Simulation summary

Sr incorporated on the Hf sublattice in monoclinic HfO2 (total magnetic moment 2 μB for q = +2 and 1 μB for q = +1, metastable configuration at q = +2) was studied in HISS (remark: the host also self-traps holes; from an extrapolated curve; such barriers missed their lab check, and real ones can be far lower), where its classical capture barrier from the configuration-coordinate curves (hole capture at charge +1) equals 0.07 eV and its Marcus capture barrier (hole capture at charge +1) equals 0.08 eV.